Q: What does r2SCAN+rVV10 give for one triplet O2 molecule in amorphous GeSe2 network (at rest in the lowest-energy site of one cell, centered 3.32 Å from the nearest atom of the pristine glass, shortest contact O–Ge 3.33 Å) (remark: a learned potential made the glass; the search can miss sites where the gas takes an electron or reacts)?
A: The harmonic wavenumber of the guest with the glass held still (highest mode) is 1580 cm-1, the harmonic wavenumber of the guest with the glass held still (2nd highest mode) is 90 cm-1, the harmonic wavenumber of the guest with the glass held still (3rd highest mode) is 90 cm-1, the harmonic wavenumber of the guest with the glass held still (4th highest mode) is 70 cm-1, the harmonic wavenumber of the guest with the glass held still (5th highest mode) is 70 cm-1 and the harmonic wavenumber of the guest with the glass held still (6th highest mode) is 40 cm-1.

Task: estimate the r2SCAN+rVV10 result for one H2 molecule in amorphous SnO2 (at one cell's bottleneck, in a ring of 4 Sn and 4 O atoms, centred 1.82 Å from the nearest atom of the undisturbed glass, closest contact H to O 1.87 Å, at the transition state) (remark: a learned potential made the glass; bonds of the glass change; for the intact gas, which may also react with the glass).
Answer: harmonic wavenumber of the guest with the glass held still (highest mode) 4180 cm-1, harmonic wavenumber of the guest with the glass held still (2nd highest mode) 1060 cm-1, harmonic wavenumber of the guest with the glass held still (3rd highest mode) 990 cm-1, harmonic wavenumber of the guest with the glass held still (4th highest mode) 930 cm-1 and harmonic wavenumber of the guest with the glass held still (5th highest mode) 660 cm-1

Q: What does r2SCAN+rVV10 give for one Xe atom in amorphous SiBCN with 8% H (modelled as Si28B24N54C8H10) (at one cell's lowest site, centred 2.94 Å from the nearest atom of the undisturbed glass, closest contact Xe to H 2.95 Å, at rest) (remark: the glass is a bond-switching model)?
A: The harmonic wavenumber of the guest with the glass held still (highest mode) is 40 cm-1, the harmonic wavenumber of the guest with the glass held still (2nd highest mode) is 30 cm-1 and the harmonic wavenumber of the guest with the glass held still (3rd highest mode) is 10 cm-1.

Task: estimate the r2SCAN+rVV10 result for one Kr atom in amorphous MgSiO3 network (at rest in the lowest-energy site of one cell, centered 2.33 Å from the nearest atom of the pristine glass, shortest contact Kr–O 2.74 Å) (remark: a learned potential made the glass; bonds of the glass change).
Answer: harmonic wavenumber of the guest with the glass held still (highest mode) 160 cm-1, harmonic wavenumber of the guest with the glass held still (2nd highest mode) 110 cm-1 and harmonic wavenumber of the guest with the glass held still (3rd highest mode) 70 cm-1